First-principles data

Q: What does HSE06 on r²SCAN+rVV10 geometries give for a free-standing (010) film of 2 cation layers cut from polar orthorhombic (Pca21) HfO2 (polar axis c, with 2 × (O replaced by 2 F) on each face per 26 Å² cell) (remark: not checked against measurements; it may have no barrier to the lower form; only metastable)?
A: The surface energy per unit area (mean of both faces, relative to the crystal and free HF and H2O at 0 K) is -0.86 J/m², the energy with respect to the bulk monoclinic (P21/c) phase and isolated HF and H2O molecules at 0 K is -630.9 meV per cation and the absolute difference in E_vac between the top and bottom surfaces is 0.02 eV.

Q: What does hybrid DFT (HSE06) give for Ar_i in rhombohedral YOF (R-3m) (remark: a lower state may be missing; the carriers may be the host's own; a charge may not be stable; the host's gap may be too narrow; this method missed its lab check)?
A: The ε(1+/0) − Ev is 0.56 eV, the Ec − ε(1+/0) is 6.07 eV, the ε(0/2-) − Ev is 6.46 eV and the Ec − ε(0/2-) is 0.18 eV.

Task: estimate the rev-vdW-DF2 result for the band of the bend of GeH bonded to three Si (2 modes per cell) at the reacting site after the step H2O(g) → OH* + H* (at the two atoms of one dimer (bare Si and bare Ge)) on Si(001)-(2×1) surface terminated with hydrogen except at the reaction site (2.4 nm² per periodic cell) (remark: not checked against measurements; the product may have lower forms).
Answer: infrared intensity I⊥ (per cell, field perpendicular to the surface plane) 0.6 km/mol

Q: What does harmonic transition-state theory on r²SCAN+rVV10//rev-vdW-DF2 give for the reaction MoH(cyclo[CCHCHCHCH])(CO)3* → MoH(CO)3* + cyclo[CCHCHCHCH]* on Mo(110) (remark: the same calculation in rev-vdW-DF2 missed its lab check on barriers; an adsorbate's ring lies on the surface, and has nearly left its metal; the barrier may be far too high, as the path may not begin at the reactant's lowest pose)?
A: The log10(kf/s⁻¹) at 200 °C is 5.0, the log10(kf/s⁻¹) at 300 °C is 6.4 and the log10(kf/s⁻¹) at 400 °C is 7.4.

Task: estimate the harmonic transition-state theory on rev-vdW-DF2 result for *CH3CH2I → *CH3CHI + *H on Ir(111) predosed with fluorine to 11.6 atoms nm⁻² (slab cell with a surface area of 1.03 nm²) (remark: this method missed its lab check on clean surfaces' barriers; any barrier to entering the layer is left out).
Answer: common logarithm of the reaction probability per surface collision from the gas phase at 300 °C, layer blocking not included 0.0

Task: estimate the DFT (r2SCAN) result for an ordered alloy with P on 1 of 16 Ru sites in Ru (P63/mmc) (neutral Ru15P cell of symmetry Pm, in tension along [0001], other stresses relaxed) (remark: run without spin, though a magnetic state lies lower at the highest stress; the cell distorts with no load, and only one orientation of that was followed).
Answer: transverse strain along [2-1-10] at 10.6% tensile strain -1.9 %, transverse strain along [2-1-10] at 11.2% tensile strain -2.1 % and transverse strain along [2-1-10] at 12.5% tensile strain -2.4 %

Q: What does hybrid DFT (HSE06) give for the (Hf_Si + B_Si) complex in quartz (SiO2) (P3221) (charge 0, spin 1/2, about C1 symmetry, nucleus: Si with 4 O at 1.60 to 1.61 Å, 4.26 Å from the atom with the most spin) (remark: the isotropic part lacks core polarization)?
A: The A_iso(²⁹Si) is -1.40 MHz and the ²⁹Si anisotropic hyperfine parameter b (with A∥ = a + 2b) is -0.23 MHz.

Task: estimate the PBEsol on rescaled r²SCAN geometries result for a free-standing 0.65 nm thick (11-20) film of molybdenum phosphide (MoP) (P-6m2) (slab of 4 atomic layers, ordered N adlayer (5.6 atoms/nm²) on the top surface) (remark: this method missed its lab check on elements' work functions).
Answer: WF (avg. of top and bottom faces) 4.89 eV

Q: What does DFT (r2SCAN) give for interstitial H in amorphous Sn-Zn oxide (Sn:Zn = 2:1) (mean over sites, Fermi level at the conduction band minimum, against ½H2) (remark: a learned potential made the glass; not checked against measurements)?
A: The formation energy of the defect in the +1 charge state is -1.10 eV and the energy of formation at charge -1, taking only the hydride form for charge -1 is 1.60 eV.

Q: What does DD-RSH-CAM give for Pt_La in A-type La2O3 (remark: this charge state isn't settled)?
A: The dNN(Pt–O) at q = +7 is 1.97 Å, the Pt dopant offset from the lattice site at q = +7 is 0.19 Å, the dNN(Pt–O) at q = +5 is 1.93 Å, the Pt dopant offset from the lattice site at q = +5 is 0.50 Å, the dNN(Pt–O) at q = +4 is 1.93 Å and the Pt dopant offset from the lattice site at q = +4 is 0.45 Å.

Q: What does DFT (r2SCAN) give for a Ga atom (bonded to 4 O; 3.42 Å from the defect) at interstitial H (charge -1; as a hydroxyl; nearest metals Ga at 2.4 Å, In at 2.6 Å, Ga at 2.6 Å, Ga at 2.9 Å and In at 3.2 Å) in a-InGaO (In:Ga = 1:5) (remark: not checked against measurements; a learned potential made the glass; metals trap two of the electrons, and in HSE06 such forms are almost never as stable as charge +1; includes a lasting rearrangement of the glass; without the cell's charged background, about 0.2 eV higher per unit of positive charge; with the core hole its sign may differ)?
A: The initial-state Ga 1s core-level shift (CLS) from the mean Ga binding energy in the defect-free film is -0.23 eV and the Ga 1s binding energy shift in the initial-state approximation, relative to the same atom without the defect is 0.05 eV.

Q: What does hybrid DFT (HSE06) give for missing O atom with S added, near the boundary of amorphous SiO2 on amorphous InGaZnO4 (0.3 Å deep in a-SiO2, measured from interface 1) (remark: one site in one model; the passivant doesn't stay bonded at the defect; includes a wider rearrangement of the stack; an unsure charge correction; its depth differs with its charge; this method missed its lab check)?
A: The +5/+4 CTL referenced to the VBM of amorphous InGaZnO4 is 0.31 eV.

Q: What does r²SCAN with HSE06 band edges give for Bi on Mg's site in rutile MgF2 (P42/mnm) (in the growth that favours it most, with chemical potentials relative to the elements of 0 eV for Bi and -4.55 eV for Mg) (remark: the defect may not keep this charge in a larger cell; an unsure finite-size correction; not checked against measurements)?
A: The ΔEf(q = +3) with the Fermi energy at the VBM is -3.65 eV and the ΔEf(q = -4) with the Fermi energy at the VBM is 39.52 eV.

Task: estimate the DFT-PBEsol result for the band of the bend of OH bonded to two Al (mixed with the rock of CH3 bonded to Al; the 4th highest in wavenumber of 4 such; one mode per cell) at the reacting site after the step O-SiMe3* + AlMe3 → O-AlMe2* + SiMe4 (earlier: SiMe3(NMe2) binds at O-H and loses NMe2 as HNMe2) on hydroxylated α-Al2O3(0001) slab bearing 15.3 bridging OH per square nanometer of surface (1.4 nm² per periodic cell) (remark: such values missed their lab check in r2SCAN+rVV10; the product may have lower forms; less sure, as it couples to atoms that were held).
Answer: harmonic wavenumber 648 cm^-1

Task: estimate the G0W0@ωB97X-D3(BJ)//ωB97X-D3(BJ) result for gaseous Nb(OEt)2 (name: diethoxoniobium) (remark: not checked against measurements).
Answer: binding energy of occupied level 13 counted down from the HOMO, degenerate levels counted once 20.0 eV, binding energy of occupied level 14 counted down from the HOMO, degenerate levels counted once 20.4 eV, binding energy of occupied level 15 counted down from the HOMO, degenerate levels counted once 23.8 eV, binding energy of occupied level 16 counted down from the HOMO, degenerate levels counted once 29.6 eV, binding energy of occupied level 17 counted down from the HOMO, degenerate levels counted once 30.2 eV and binding energy of occupied level 18 counted down from the HOMO, degenerate levels counted once 38.4 eV

Q: What does RPBE//r²SCAN+rVV10 give for the etch step *Al + *OH + HCl(g) + H2O(g) → *Al-Cl + H2O(g) + H2O(g) (HCl turning OH into H2O, with H2O as the proton's relay) on AlN(10-10), with one OH on each top Al and one H on each top N (0.93 nm² cell) (remark: not checked against measurements; a higher saddle may lie on the way; the saddle covers only a later part of the step; the saddle covers only part of the step; the surface is metastable, as it has a lower form)?
A: The reverse energy barrier ΔE‡ relative to an intermediate is 0.86 eV.

Task: estimate the r²SCAN+rVV10//rev-vdW-DF2 result for cleavage of Si2Cl6* into SiCl2SiCl3* + Cl* on a Mo3Si(110) slab terminated by Si and pre-covered by 3.0 PF3 per nm² (slab cell with a surface area of 1.35 nm²) (remark: the same calculation in rev-vdW-DF2 missed its lab check on clean surfaces' barriers; the layer rearranges into a higher form than its reference, and a lower one may exist; it binds differently on the clean surface; the clean surface's value is doubtful).
Answer: coverage-induced shift of the transition-state energy from its clean-surface value, both relative to the gas phase 0.42 eV

Q: What does r²SCAN on HSE06 geometries give for Re on Ga's site in InGaZnO4 (P2/m) (Ga and Zn ordered in rows, charge +2, spin 1, about Cs symmetry, nucleus: Re with 5 O at 1.81 to 2.10 Å, part of the defect and with the most spin) (remark: transition-metal guests' couplings missed their lab check; the orbital term is left out, and may be large)?
A: The anisotropic ¹⁸⁷Re hyperfine constant b (A∥ = a + 2b) is 105 MHz.

Q: What does r²SCAN with semicore states give for an O atom (bonded to 1 In and 3 Ga at 1.91 to 2.32 Å) in amorphous In-Ga oxide (In:Ga = 1:2) (defect-free, quenched sample 7) (remark: such values missed their lab check; a learned potential made the glass)?
A: The ¹⁷O QCC (C_Q) is 2.99 MHz.

Q: What does DFT (r2SCAN) give for V on W's site in amorphous W50Si20N30 (mean over sites) (remark: not checked against measurements; a learned potential made the glass; other atoms move most in some hops; sites were chosen for an easy hop of the host's atom)?
A: The hopping barrier to a neighbouring vacant W site is 1.20 eV.

Task: estimate the r²SCAN+rVV10 result for a surface Si atom (bonded to 4 Ni and Si, and to Si of the adsorbate; 0.2 Å above the adsorbate-free surface's top heavy atom) beside reacted SiMe3(NHSiMe3) (split into C3H9Si (on Si) and C3H10NSi (on Si)) on NiSi(010) (clean surface, Pnma indexing, b = shortest axis) (adsorbed at an areal density of 0.44/nm²) (remark: the thin slab distorts; the surface is metastable, as it has a lower form; other products may be lower).
Answer: shortest Si–Ni bond length 2.29 Å, length of the longest silicon–nickel bond 2.46 Å, bond distance R(Si–Si) 2.49 Å and bond length from surface Si to adsorbate Si 2.37 Å

Task: estimate the transition-state theory on HSE06-D3(BJ)//r²SCAN+rVV10 result for the etch step (*Ge)SiH(OH)2 + HF(g) → *GeH + SiHF(OH)2(g) (HF breaking the last Si-Ge back bond) on slab of Ge(111) whose top-layer atoms are each capped with one H (A_cell = 1.25 nm²) (remark: r2SCAN+rVV10 missed its lab check on barriers).
Answer: log10(r/s⁻¹) for barrier crossing per vacant site from the gas at 1 Torr and 25 °C -16.2, log10(r/s⁻¹) for barrier crossing per vacant site from the gas at 1 Torr and 250 °C -8.1, log10(r/s⁻¹) for barrier crossing per vacant site from the gas at 1 Torr and 600 °C -3.8, log10 of the rate constant in s⁻¹ for reaction from the adsorbed state at 25 °C -12.5, log10 of the rate constant in s⁻¹ for reaction from the adsorbed state at 250 °C -1.7 and log10 of the rate constant in s⁻¹ for reaction from the adsorbed state at 600 °C 4.1

Task: estimate the rev-vdW-DF2 result for an ordered monolayer of the carboxylic acid C7H6O2 (R-COOH → RCOO* + ½ H2, R = phenyl) on pristine (001) surface of β-Mo2N (surface density 3.69 molecules per nm², 2 in each cell) (remark: this kind of calculation missed its lab check; r2SCAN+rVV10's magnetism here may be an artefact; such changes were mostly too negative).
Answer: work function shift ΔΦ on coating -1.01 eV

Task: estimate the r²SCAN+rVV10 result for the reaction Si-C + H2S → Si-SH + H-C of one molecule with one Si-C bond in non-crystalline SiOCN with 11 atom % H (represented by Si40O40N18C10H14) (at a representative 1.88 Å bond, Si site with 2 O, 1 N and 1 C, departing C bonded to 4 Si at 105°, 111° and 122° to the bond) (remark: this method missed its lab check on reaction energies; the glass is a bond-switching model).
Answer: product-state energy with the free molecule plus empty glass as the zero of energy (negative = more stable) 0.80 eV